DFT results

[HSE06] SnCdCu2S3Se (Cm), neutral point defect V_Se, 32-atom cell: calculated widest band gap in the vicinity of the Fermi level = 1.206 eV, calculated gap between the highest occupied and lowest unoccupied levels = 1.206 eV